Simulation summary

Q: What does HSE06-D3//r2SCAN+rVV10 give for GaBr3 adsorbed on the hydroxylated (0001) surface of α-Al2O3, with 15.3 bridging OH groups per nm² (intact molecule, surface coverage 0.73 nm^-2) (remark: not checked against measurements; counts from the monomer, though the vapour can be largely dimers)?
A: The adsorption energy, defined as E(adsorbate/surface) − E(surface) − E(free adsorbate) is -2.21 eV.

Task: estimate the rev-vdW-DF2 result for Zn(C2H5)2/Ni(111) (remark: this method missed its lab check; some starts fell apart, so it may be short-lived).
Answer: energy of adsorption (negative = exothermic) -1.15 eV and formation energy w.r.t. Zn(s) + CH4(g) + H2(g) 2.60 eV